DFT results

With r²SCAN, we obtain for GeSiO4 (#65) (remark: without LO-TO splitting) a maximum zone-center phonon frequency (no LO-TO splitting) of 906 cm^-1.

With EAM (force field), we obtain for B2 MgAu (Pm-3m) (+3% biaxial strain in the (111) plane) (remark: without LO-TO splitting) a maximum zone-center phonon frequency (no LO-TO splitting) of 268 cm^-1.

Calculations on Zr5C2N3 (#166) (+1.5% biaxial strain in the (0001) plane) with PET-OMAD-S (machine-learned potential) yield an E_strained − E_unstrained of 7.125 meV per atom and a ⟨σ∥⟩ (tension positive) of 6.168 GPa.

Calculations on Hg4SSe2Te (#156) with PBEsol yield a heat of formation of -0.15 eV per atom.

Calculations on Cu2TeSe (#187) with MACE-MPA-0 (machine-learned potential) (remark: doubtful: it relaxed to a cell whose proportions differ from the given one's by over 8%) yield an elastic stiffness coefficient c44 of 0.58 GPa.

With PBEsol, we obtain for LiCuO4 (#38) a mass density of 4.052 g/cm^3, an average nearest-neighbor distance of 1.846 Å, an a-axis lattice constant of 3.430 Å, a b-axis length of 3.023 Å, a c-axis lattice parameter of 10.63 Å and an avg. NN distance at the Li site (6 neighbors) of 2.052 Å.

With LDA, we obtain for ScAlN2 (#156) an average volume per atom of 11.9 Å³ per atom.

With MACE-MPA-0 (machine-learned potential), we obtain for Fe2RhPd (#123) (remark: not the ground state; without LO-TO splitting) a maximum zone-center phonon frequency (no LO-TO splitting) of 223 cm^-1.

Calculations on Na4TiP2O9 (#67) (-1% uniaxial strain along [001]) with r²SCAN yield an E_strained − E_unstrained of 0.334 meV per atom and a uniaxial tensile stress (negative in compression) of -0.835 GPa.

With r²SCAN, we obtain for TlGaTeSe (P4/mbm) an average electron effective mass of 0.50 m0.

With PBEsol, we obtain for Ba3ZrRu2O9 (#194) (-1.2% biaxial strain in the (0001) plane) a strain perpendicular to the (0001) plane of 0.858 %.

Calculations on SrSnSe3 (P63/mmc) (on the lattice of SrSnS3) with HSE03 yield a theoretical bandgap of 0.00 eV.

With r²SCAN, we obtain for a 2D sheet of Ga2SeS (remark: without LO-TO splitting) a maximum zone-center phonon frequency (no LO-TO splitting) of 340 cm^-1.

Calculations on L12 Pd3Au (Pm-3m) with revPBE yield a minimum optical phonon frequency ω_min at the Γ point (imaginary modes negative) of 109.0 cm^-1.

Calculations on GaAl5P6 (#8) (-2.4% uniaxial strain along [010], other dimensions held) with PBEsol yield a mh* (harmonic average over directions) of 0.321 m0, an E_strained − E_unstrained of 6.005 meV per atom and a uniaxial tensile stress (negative in compression) of -3.993 GPa.

With PBE, we obtain for Ga3AlO6 (#8) an a-axis lattice constant of 12.31 Å, a b-axis length of 3.040 Å, a c-axis lattice parameter of 5.839 Å, a mass density of 5.204 g/cm^3, an average nearest-neighbor distance of 1.878 Å and a lattice angle β of the conventional cell of 104.0 deg.

With PBEsol, we obtain for Fe13Sn3 (#221) a magnetization M of 1.78 μ_B/atom.

With WC, we obtain for thortveitite-type magnesium pyroarsenate (+1% uniaxial strain along [100]) an average electron effective mass of 0.39 m0.

Calculations on In4AsPSb2 (Pm) (-2% uniaxial strain along [100]) with PET-OMAD-S (machine-learned potential) yield an E_strained − E_unstrained of 1.387 meV per atom and a uniaxial tensile stress (negative in compression) of -0.692 GPa.

With HSE06, we obtain for CrWN2 (#166) (on the lattice of CrNbN2) a magnetization M of 0.69 μ_B/atom.

Calculations on WGeSi (#99) with LDA yield a theoretical bandgap of 0.00 eV.

Calculations on Ca3Ga (#225) (at 2 GPa) with BLYP yield a density of states within about 0.2 eV of the Fermi energy of 0.725 states/eV per atom and a ⟨vF⟩ of 3.542 10⁵ m/s.

Calculations on HfTi3O8 (Cm) (-2% biaxial strain in the (100) plane) with PET-OMAD-S (machine-learned potential) (remark: doubtful) yield an E_strained − E_unstrained of 6.545 meV per atom and a ⟨σ∥⟩ (tension positive) of -4.203 GPa.

Experimentally, Si (Fd-3m) has a band gap of 1.1 eV (crystalline). With HSE06@PBE, we obtain for c-silicon a theoretical bandgap of 1.13 eV.

Calculations on copper gallium oxide (#156) with HSEsol yield a magnetization M of 0.03 μ_B/atom.

With r²SCAN, we obtain for K6Si2O7 (P21/c) (+3% biaxial strain in the (100) plane) an a-axis lattice constant of 6.413 Å, a b-axis length of 9.135 Å, a c-axis lattice parameter of 11.21 Å, a mass density of 2.534 g/cm^3, an average nearest-neighbor distance of 2.055 Å and a shortest bond length from O to its first coordination sphere of 1.633 Å.

Calculations on divanadium nitride (#164) with PBEsol yield a density of states within about 0.2 eV of the Fermi energy of 0.540 states/eV per atom and a ⟨vF⟩ of 4.108 10⁵ m/s.

With Stillinger-Weber (force field), we obtain for CdHgSSe (R3m) (+2.4% uniaxial strain along [0001]) an E_strained − E_unstrained of 3.841 meV per atom and a uniaxial tensile stress (negative in compression) of 1.957 GPa.

With LDA, we obtain for antifluorite Be2Si (+0.5% biaxial strain in the (001) plane) an average volume per atom of 11.8 Å³ per atom.

Calculations on LaIn6 (#125) (+1.5% uniaxial strain along [100]) with PBEsol yield a c-axis lattice parameter of 8.517 Å, a mass density of 7.363 g/cm^3, an average nearest-neighbor distance of 2.926 Å, a shortest bond length from In to its first coordination sphere of 2.741 Å, a first-shell In bond distance (max.) of 3.491 Å and a ⟨ε⊥⟩ of -0.273 %.

Experimentally, unstrained LiNbO3 (ilmenite, R3c) has a density of 4.628 g/cm³ (single crystal). Experimentally, unstrained LiNbO3 (trigonal, distorted ilmenite type, R3c) has a = 5.147, c = 13.856 Å (single crystal). Calculations on ferroelectric lithium niobate (+3% biaxial strain in the (11-20) plane) with PBEsol yield an a-axis lattice constant of 5.226 Å, a c-axis lattice parameter of 14.23 Å, a mass density of 4.487 g/cm^3, an average nearest-neighbor distance of 1.913 Å, a shortest bond length from Nb to its first coordination sphere of 1.863 Å and a first-shell Nb bond distance (max.) of 2.216 Å.

With MACE-MPA-0 (machine-learned potential), we obtain for ScMnNi4In2 (R-3m) (+0.75% biaxial strain in the (0001) plane) an E_strained − E_unstrained of 1.270 meV per atom and a ⟨σ∥⟩ (tension positive) of 1.815 GPa.